Calculated properties

HSE06 on r2SCAN geometries gives an H atom (of a hydroxyl; nearest O at 0.986 and 1.73 Å; its O has Ga at 2.01 Å (which has 5 O), In at 2.18 Å (4 O)) at interstitial H (charge -1; as a hydroxyl; nearest metals Zn at 2.3 Å, Ga at 2.3 Å, In at 2.6 Å, Ga at 2.7 Å and Ga at 3.2 Å) in a-InGaZnO₄ (remark: such values missed their lab check, which had only other elements; a learned potential made the glass; it may ionize in a larger cell; metals trap two of the electrons, and in HSE06 such forms are almost never as stable as charge +1; includes a lasting rearrangement of the glass) a ²H quadrupole coupling constant C_Q of 0.228 MHz and a quadrupolar asymmetry parameter ηQ of 0.07.